Simulation summary

With GGA-PBEsol, we obtain for Co3NiSi4 (R3) (at 12 GPa) a density of states within about 0.2 eV of the Fermi level of 0.384 states/eV per atom.
Calculations on 1T-TaSe2 with PBE+D3(BJ) yield a density of states within about 0.2 eV of the Fermi level of 0.482 states/eV per atom and a mean Fermi velocity of 5.718 10⁵ m/s.
Calculations on a sheet of TiZrNTe2 with r2SCAN meta-GGA yield a density of states within about 0.2 eV of the Fermi level of 0.360 states/eV per atom.
Calculations on TaN (#194) with GGA-PBE yield a density of states within about 0.2 eV of the Fermi level of 0.170 states/eV per atom and a mean Fermi velocity of 4.078 10⁵ m/s.
With GGA-PBEsol, we obtain for PtCoO2 delafossite (+1% axial strain in the [0001] direction) (remark: doubtful) a density of states within about 0.2 eV of the Fermi level of 0.168 states/eV per atom.
Calculations on Li2PbPSb (P4mm) with GGA-PBEsol (remark: doubtful) yield a density of states within about 0.2 eV of the Fermi level of 0.364 states/eV per atom.
With GGA-PBEsol, we obtain for LaPd3B (#221) (P = 16 GPa) a density of states within about 0.2 eV of the Fermi level of 0.901 states/eV per atom.
Calculations on La2Ni2In (#127) ([110]–[001] shear strain: +3%) with DFT-LDA yield a density of states within about 0.2 eV of the Fermi level of 0.696 states/eV per atom.
Measurements on Fe (Im-3m) find an ordered moment of 2.2 μB (for Fe, polarized neutron diffraction). Calculations on Fe (#229) with WC yield a density of states within about 0.2 eV of the Fermi level of 0.952 states/eV per atom, a mean Fermi velocity of 4.161 10⁵ m/s, a spin polarisation near the Fermi level of 44.38 % and a largest spin moment on one atom of 2.089 μB.
Calculations on Si2Sb2O (#139) with GGA-PBEsol yield a density of states within about 0.2 eV of the Fermi level of 0.338 states/eV per atom.
Calculations on PtPdTe4 (C2/m) (+1.6% biaxial strain in the (001) plane, other dimensions held) with GGA-PBEsol yield a density of states within about 0.2 eV of the Fermi level of 0.456 states/eV per atom, an energy relative to the unstrained cell of 5.724 meV/atom and a mean in-plane stress, positive in tension of 2.273 GPa.
With r2SCAN meta-GGA, we obtain for Ta2VMoP4 (#6) a density of states within about 0.2 eV of the Fermi level of 0.359 states/eV per atom.
Calculations on Cr2PBr2I (#25) (opposite spins on successive (010) layers) with DFT-LDA yield a density of states within about 0.2 eV of the Fermi level of 0.478 states/eV per atom, a spin polarisation near the Fermi level of -6.22 % and a largest spin moment on one atom of 2.753 μB.
Calculations on Hf2Nb3 (#69) (+1.5% biaxial strain parallel to (100), zero out-of-plane strain) with DFT-LDA yield a density of states within about 0.2 eV of the Fermi level of 1.626 states/eV per atom.
With SCAN, we obtain for Zr2TiMoN4 (I-4m2) (+2% biaxial strain in the (001) plane) a density of states within about 0.2 eV of the Fermi level of 0.558 states/eV per atom.
Calculations on PtCo2Si3 (#123) with GGA-PBEsol yield a density of states within about 0.2 eV of the Fermi level of 0.748 states/eV per atom, a spin polarisation near the Fermi level of -41.32 %, a largest spin moment on one atom of 0.370 μB, a Drude plasma energy (mean over directions) of 4.943 eV, a Drude plasma energy (in the basal plane) of 5.042 eV and a Drude plasma energy (along c) of 4.739 eV.